Computed values

Ru (space group P6_3/mmc, No. 194), ordered alloy with Ca substituting for 1 of 16 Ru atoms, neutral Ru15Ca cell of symmetry P-6m2, in tension along [0001], other stresses relaxed
functional: DFT (r2SCAN)
remark: run without spin, though a magnetic state lies lower at the highest stress
length of the most stretched Ru–Ru bond at 0% tensile strain: 2.689 Å
length of the most stretched Ru–Ru bond at 1% tensile strain: 2.709 Å
length of the most stretched Ru–Ru bond at 2.5% tensile strain: 2.745 Å
length of the most stretched Ru–Ru bond at 5% tensile strain: 2.814 Å
length of the most stretched Ru–Ru bond at 7.5% tensile strain: 2.903 Å
length of the most stretched Ru–Ru bond at 10% tensile strain: 3.003 Å